| crystal | symmetry | system | functional | remark | surface energy σ [J m⁻²] |
|---|---|---|---|---|---|
| (111)-oriented B33 CuZr surface | - | - | DFT (r2SCAN) | - | 1.67 |
| (021)-oriented Pt₃Ba₂ surface | Cmce | - | r2SCAN+rVV10 | - | 0.93 |
| (201)-oriented Ni₃Mn₂La surface | Cmmm | - | DFT (r2SCAN) | - | 1.51 |
| (210)-oriented Cd₃Hg₇AgGdTe₄Se₈ surface | P1 | - | r2SCAN+rVV10 | - | 0.30 |
| (11-1)-oriented Ga₂Zn₂S₅ surface | P1 | - | DFT (r2SCAN) | may be polar | 0.71 |
| (001)-oriented Ga₂SbO₅ surface | Cmcm | - | r2SCAN+rVV10 | - | 0.22 |
| (101)-oriented In₂SrBa₂O₆ surface | I4/mmm | - | DFT (r2SCAN) | - | 0.85 |
| (001)-oriented Al₉Co₃Sc₂ surface | C2/c | no spin | DFT (r2SCAN) | - | 1.93 |
| (001)-oriented Ti₂₄ZnCu₃Se₄₈Br surface | Pm | - | r2SCAN+rVV10 | - | 0.05 |
| (112)-oriented Ag₂Ca₅Sb surface | I4/mcm | - | r2SCAN+rVV10 | - | 0.74 |
| TiF4 | P1 | (011) surface | r2SCAN+U+rVV10 | - | 0.25 |
| (101)-oriented Pb₃Rh₄La₂ surface | Cmce | - | r2SCAN+rVV10 | - | 1.11 |